Simulation summary

Crystal; Space group; Method; Result
AsO64Sr24V15; R3m; r²SCAN; volume per atom 14.1 Å^3/atom
Pr2GeS; R-3m; r²SCAN; "density ρ 5.93 g/cm^3; energy relative to the most stable decomposition products 29 meV per atom; DOS at EF 0.20 per eV per atom"